Calculated properties

| Crystal | Space group | Theory | Result |
|---|---|---|---|
| Ir1 Nb1 Zn1 | Cmcm | r2SCAN | Nb 4d electron count per atom (filled states) 4.3; band center ε_4d − EF of occupied Nb states -3.04 eV; Ir 5d electron count per atom (filled states) 8.0; band center ε_5d − EF of occupied Ir states -3.62 eV; Zn 3d electron count per atom (filled states) 9.9; band center ε_3d − EF of occupied Zn states -7.68 eV |
| ordered Cs2AgSb0.5P0.5 | Amm2 | r2SCAN+rVV10 | Cs 5p electron count per atom (filled states) 6.0; centre of gravity of the occupied Cs 5p states with respect to the top of the valence band -9.76 eV; Ag 4d electron count per atom (filled states) 9.8; centre of gravity of the occupied Ag 4d states with respect to the top of the valence band -4.11 eV; Sb 5s electron count per atom (filled states) 1.7; centre of gravity of the occupied Sb 5s states with respect to the top of the valence band -8.15 eV |
| Ag1 I3 V1 | R-3 | r2SCAN+U+rVV10 | Ag 4d electron count per atom (filled states) 9.9; centre of gravity of the occupied Ag 4d states with respect to the top of the valence band -3.39 eV; V 3d electron count per atom (filled states) 3.7; centre of gravity of the occupied V 3d states with respect to the top of the valence band -0.92 eV; I 5p electron count per atom (filled states) 5.4; centre of gravity of the occupied I 5p states with respect to the top of the valence band -2.55 eV |
| SnS2O6F2 | P21/c | r2SCAN+rVV10 | O 2p electron count per atom (filled states) 4.8; centre of gravity of the occupied O 2p states with respect to the top of the valence band -3.72 eV; F 2p electron count per atom (filled states) 5.4; centre of gravity of the occupied F 2p states with respect to the top of the valence band -5.69 eV |
| Cl6 Ga1 Rb1 Zr1 | P-31c | r2SCAN+rVV10 | Cl 3p electron count per atom (filled states) 5.4; centre of gravity of the occupied Cl 3p states with respect to the top of the valence band -2.45 eV |
| HgIn4Te3 | P2/c | r2SCAN+rVV10 | Hg 5d electron count per atom (filled states) 9.9; band center ε_5d − EF of occupied Hg states -7.62 eV; In 5s electron count per atom (filled states) 1.6; band center ε_5s − EF of occupied In states -4.63 eV; In 5p electron count per atom (filled states) 1.6; Te 5s electron count per atom (filled states) 1.7 |
| F1 Pr1 Se1 | P4/nmm | r2SCAN | Pr 5d electron count per atom (filled states) 1.5; centre of gravity of the occupied Pr 5d states with respect to the top of the valence band -3.41 eV; Se 4p electron count per atom (filled states) 4.7; centre of gravity of the occupied Se 4p states with respect to the top of the valence band -1.71 eV; F 2p electron count per atom (filled states) 5.6; centre of gravity of the occupied F 2p states with respect to the top of the valence band -5.91 eV |
| In1 Pd2 Tb2 | P4/mbm | r2SCAN | In 5p electron count per atom (filled states) 2.3; band center ε_5p − EF of occupied In states -2.17 eV |